r2SCAN gives PdCoSrO6 in P-31m (under uniaxial strain of -1% in the [0001] direction) (remark: doubtful) an energy relative to the unstrained cell of 0.430 meV/atom.

PET-OMAD-S (machine-learned potential) predicts that ordered Sn0.8Ge0.2Te in I4 (under biaxial strain of +2% in the (001) plane) has an energy relative to the unstrained cell of 8.703 meV/atom and a mean in-plane stress, positive in tension of 2.246 GPa.

r2SCAN+rVV10 gives C12H16CdN2S8 in C2/m (under biaxial strain of -0.8% in the (010) plane) an energy relative to the unstrained cell of 0.190 meV/atom and a mean in-plane stress, positive in tension of -0.265 GPa.

HSE06 gives CsCuAs in C2/m (-1.5% biaxial strain in the (100) plane) (remark: doubtful: the k-mesh, or the interpolation on it, may be too coarse) an energy relative to the unstrained cell of 3.023 meV/atom and a mean in-plane stress, positive in tension of -0.997 GPa.